First-principles data

According to phonons alone in PBEsol, with the spins held in order, at 300 K, LaMn2Ge2 in I4/mmm, no. 139 (remark: relaxed again to a volume 9% smaller than its try's) has a ρph(300 K) of 201.14 μΩ-cm and a phonon-limited electron mean free path at 300 K of 1.7 nm.

According to phonons alone in r²SCAN, at 300 K, LiNi2Si in Fm-3m, no. 225 (spin-orbit: if heavy) has a ρph(300 K) of 6.22 μΩ-cm and an electron λ_mfp (300 K, r2SCAN, any SOC correction applied) of 13.9 nm.

According to the Boltzmann equation for a metal (on r²SCAN's electron-phonon coupling, with PBEsol's spin-orbit correction), SrW4C4 in I4/m, no. 87 (spin-orbit: if heavy) has a ρph(300 K) of 110.54 μΩ-cm, an electrical resistivity due to phonon scattering at 300 K in the direction of highest conductivity (r²SCAN plus any spin-orbit coupling correction) of 78.97 μΩ-cm, a r2SCAN electrical resistivity anisotropy ratio (max/min, including any SOC correction) of 1.75, an electron MFP at 300 K of 2.1 nm, an electron Drude lifetime τD at T = 300 K from r2SCAN, with spin–orbit correction if any of 5.2 fs and a r2SCAN resistivity of a square wire of width 8 nm at 300 K, including any spin-orbit correction of 88.2 μΩ-cm.

At the the Boltzmann equation for a metal (on r²SCAN's electron-phonon coupling, with PBEsol's spin-orbit correction) level, Ni2SnAs in Pmmn, no. 59 (spin-orbit: if heavy) shows a ρph(300 K) of 21.24 μΩ-cm, an electrical resistivity due to phonon scattering at 300 K in the direction of highest conductivity (r²SCAN plus any spin-orbit coupling correction) of 16.09 μΩ-cm, a r2SCAN electrical resistivity anisotropy ratio (max/min, including any SOC correction) of 1.72, an electron λ_mfp (300 K, r2SCAN, any SOC correction applied) of 5.5 nm, an electron Drude lifetime τD at T = 300 K from r2SCAN, with spin–orbit correction if any of 7.4 fs and a r2SCAN resistivity of a square wire of width 8 nm at 300 K, including any spin-orbit correction of 25.6 μΩ-cm.

At the phonons alone in r²SCAN, at 300 K level, Fe4AlSi3 in Im-3m (spin-orbit: if heavy) shows a ρph(300 K) of 4.14 μΩ-cm and an electron λ_mfp (300 K, r2SCAN, any SOC correction applied) of 41.0 nm.

According to phonons alone in PBEsol, with the spins held in order, at 300 K, Fe5Co4Al in Amm2, no. 38 has a ρph(300 K) of 5.57 μΩ-cm and a phonon-limited electron mean free path at 300 K of 29.3 nm.

Experimentally, VN (Fm-3m) has a resistivity of 85.9 μΩ cm. According to phonons alone in r²SCAN, at 300 K, WC-type vanadium nitride in P-6m2, no. 187 (spin-orbit: if heavy) has a ρph(300 K) of 20.02 μΩ-cm and an electron λ_mfp (300 K, r2SCAN, any SOC correction applied) of 38.4 nm.

At the phonons alone in r²SCAN, at 300 K level, Ni2AlSi3 in P-4m2, no. 115 (spin-orbit: if heavy) shows a ρph(300 K) of 5.48 μΩ-cm and an electron λ_mfp (300 K, r2SCAN, any SOC correction applied) of 28.0 nm.